Computed values

amorphous Ga2O3, O atom (bonded to 3 Ga at 1.85 to 1.86 Å), defect-free, melt-quenched sample 7 / r2SCAN with semicore states (remark: such values missed their lab check; a learned potential made the glass) / ¹⁷O quadrupole coupling constant (C_Q) 3.68 MHz
a shorted capacitor of polar (Pca21) Hf0.5Zr0.5O2 (001) between Mo(110) electrodes, 8 cation planes thick, ordered alloy, bcc Mo strained to fit the film, abrupt single-domain model, polarization counted from cubic fluorite, with W in place of the metal of the electrode's first plane at its top interface, polarized away from the top interface, planes counted from the interface that the polarization points away from / r2SCAN+rVV10 (remark: not checked against measurements) / Fermi-level density of states of cation layer 1 0.092 per eV per cation / Fermi-level density of states of cation layer 2 0.0062 per eV per cation / Fermi-level density of states of cation layer 3 0.00030 per eV per cation / Fermi-level density of states of cation layer 4 2.5e-05 per eV per cation / Fermi-level density of states of cation layer 5 4.2e-05 per eV per cation / Fermi-level density of states of cation layer 6 0.00060 per eV per cation